compound & symmetry & system & theory & result & lab value \\
\hline
monoclinic Ge2Sb2Se2Te3 & Cm & - & GGA-PBEsol & unit cell dimension a 13.06 Å; unit-cell parameter b 5.851 Å; c lattice constant 9.255 Å; calculated density 6.071 g/cm3; avg. NN distance r_NN 2.775 Å; angle β between the conventional lattice vectors a and c 134.0 deg & - \\
trigonal TaNbCN & P3m1 & - & GGA-PBE & unit cell dimension a 3.035 Å; c lattice constant 5.499 Å & - \\
hexagonal Ta3CN2 & P-6m2 & Nb(Ta) center (next to 6 N), 1 in 12 & GGA-PBE & unit cell dimension a 2.987 Å; c lattice constant 8.654 Å; ⟨d_NN⟩ (dopant site, 6-fold coordination) 2.240 Å; ΔV_atom/V_atom -0.011 % & - \\
rhombohedral Mg2Zn3Te5 & R3m & Cl(Te) center (site 4 of 5), 1 in 20 & GGA-PBEsol & unit cell dimension a 4.379 Å; c lattice constant 53.92 Å; ⟨d_NN⟩ (dopant site, 4-fold coordination) 2.688 Å; ΔV_atom/V_atom -0.442 % & - \\
tetragonal AgGaTe2 & I-42d & - & r²SCAN & unit cell dimension a 6.356 Å; c lattice constant 12.14 Å & a = 6.301, c = 11.96 Å (chalcopyrite, 298 K) \\
MgZn4S5 & R3m & P substituting for S (site 2 of 5), 20% P & r²SCAN & unit cell dimension a 3.794 Å; c lattice constant 48.77 Å; ⟨d_NN⟩ (dopant site, 4-fold coordination) 2.482 Å; ΔV_atom/V_atom 0.616 % & - \\
trigonal Mo4SSe7 & P3m1 & - & r2SCAN+D3(BJ) & unit cell dimension a 3.287 Å; c lattice constant 25.84 Å & - \\
CdI2-type MgBr2 & P-3m1 & S(Br) center, under -0.5% of biaxial strain in the (0001) plane, 1 in 18 & PBE+D3(BJ) & unit cell dimension a 3.795 Å; c lattice constant 6.237 Å; ⟨d_NN⟩ (dopant site, 3-fold coordination) 2.490 Å; ΔV_atom/V_atom -0.789 % & - \\